## trigonal thallium mercury scandium bromide (TlHgScBr6) (P312)
r2SCAN+rVV10 results
6s-projected electron count per Tl site in the occupied bands: 2.0
Tl 6s-band center vs. VBM (occupied states): -3.39 eV
6p-projected electron count per Tl site in the occupied bands: 0.8
5d-projected electron count per Hg site in the occupied bands: 10
Hg 5d-band center vs. VBM (occupied states): -5.86 eV
3d-projected electron count per Sc site in the occupied bands: 1.5